Calculations on an ultrathin sheet of TiCl<sub>2</sub> (titanium chloride) (#12) (N = 2 layers) with EV93 yield a VBM depth below vacuum of 4.28 eV. Calculations on a neutral Ta vacancy (site 1 of 2) in TiTaNbC3 (P3m1) (48-atom cell, from the pure elements) with r²SCAN yield a defect formation energy of 5.55 eV. Calculations on Ge<sub>As</sub> in As<sub>2</sub>O<sub>8</sub>SrZr (#12) (1/6 substitution) with r²SCAN+D3(BJ) yield a theoretical max. energy gap near E<sub>F</sub> of 3.504 eV and a theoretical E<sub>LUMO</sub> − E<sub>HOMO</sub> of 0.974 eV. Calculations on Ta<sub>Zr</sub> in Ag<sub>2</sub>Au<sub>2</sub>Mg<sub>2</sub>ScZr (#115) (1/4 substitution) with r²SCAN+rVV10 yield a near-Fermi-level density of states (DOS, window half-width ≈ 0.4 eV) of 0.493 states/eV per atom. With r²SCAN+rVV10, we obtain for Zn<sub>Ga</sub> (site 2 of 2) in CaGa<sub>4</sub>O<sub>7</sub> (calcium gallium oxide) (#15) (1/8 substitution) a substitutional energy of 3.57 eV. With TM, we obtain for a neutral Hf vacancy in HfAuAl (P-6m2) (36-atom cell, from the pure elements) (remark: doubtful: it includes the strain energy of another functional's geometry) a defect formation energy of 3.10 eV. Calculations on Bi<sub>As</sub> in As<sub>4</sub>Be<sub>2</sub>SiSn (#82) (doped with 5% bismuth) with r²SCAN yield a theoretical max. energy gap near E<sub>F</sub> of 0.806 eV and a theoretical E<sub>LUMO</sub> − E<sub>HOMO</sub> of 0.806 eV. With PBEsol+DMFT, we obtain for neutral Ga<sub>Sc</sub> in intermetallic Sc<sub>3</sub>FeGa<sub>3</sub>Sn<sub>2</sub> (#189) (27 atoms per supercell) a largest lasting magnetic moment of any d shell in the paramagnetic regime of 0.231 μ_B and a maximum instantaneous local moment of a d shell of 1.748 μ_B.